CoCdMgAs2O8 in P1, No. 1 / GGA-PBEsol (remark: doubtful: the cell and its end members may not have kept one structure) / energy of mixing from Mg2CoAs2O8 and Cd2CoAs2O8 in the P-1 structure: 1.516 meV/atom